Formula	Symmetry	Functional	Result
Cu2Ni2Co	P-3m1, #164	r2SCAN	field gradient Vzz (Co) 2.83 ×10²¹ V/m²; field gradient's asymmetry (Co) 0.00; quadrupole coupling size (Co) 28.8 MHz; highest NQR line (Co) 6.16 MHz; field gradient Vzz (Ni) -0.20 ×10²¹ V/m²; field gradient's asymmetry (Ni) 0.00
MnCuLa2Se5	Cmc21, #36	r2SCAN	field gradient Vzz (Cu) 2.24 ×10²¹ V/m²; field gradient's asymmetry (Cu) 0.00; quadrupole coupling size (Cu) 11.9 MHz; highest NQR line (Cu) 5.95 MHz; field gradient Vzz (Mn) -2.01 ×10²¹ V/m²; field gradient's asymmetry (Mn) 0.44
AgCuY2	P4/mmm, #123	r2SCAN	field gradient Vzz (Y) 0.12 ×10²¹ V/m²; field gradient's asymmetry (Y) 0.00; field gradient Vzz (Cu) 0.64 ×10²¹ V/m²; field gradient's asymmetry (Cu) 0.00; quadrupole coupling size (Cu) 3.39 MHz; highest NQR line (Cu) 1.69 MHz
C4H4N6S4Zn	P212121, #19	r²SCAN+rVV10	field gradient Vzz (Zn) -3.02 ×10²¹ V/m²; field gradient's asymmetry (Zn) 0.97; quadrupole coupling size (Zn) 8.90 MHz; highest NQR line (Zn) 2.37 MHz
AuPdLa2	Amm2, #38	r2SCAN	field gradient Vzz (Pd) 5.76 ×10²¹ V/m²; field gradient's asymmetry (Pd) 0.33; quadrupole coupling size (Pd) 91.9 MHz; highest NQR line (Pd) 27.0 MHz
Ta5Nb2Mn	Pbam	r2SCAN	field gradient Vzz (Nb) -0.81 ×10²¹ V/m²; field gradient's asymmetry (Nb) 0.03; quadrupole coupling size (Nb) 6.27 MHz; highest NQR line (Nb) 1.04 MHz; field gradient Vzz (Mn) 1.98 ×10²¹ V/m²; field gradient's asymmetry (Mn) 0.63
ZnAgAsS3	Cc, #9	r2SCAN	field gradient Vzz (As) -16.4 ×10²¹ V/m²; field gradient's asymmetry (As) 0.43; quadrupole coupling size (As) 123 MHz; highest NQR line (As) 63.4 MHz
CuPtNi	I4mm, #107	r2SCAN	field gradient Vzz (Ni) 2.82 ×10²¹ V/m²; field gradient's asymmetry (Ni) 0.00; quadrupole coupling size (Ni) 11.1 MHz; highest NQR line (Ni) 5.53 MHz; field gradient Vzz (Cu) -0.23 ×10²¹ V/m²; field gradient's asymmetry (Cu) 0.00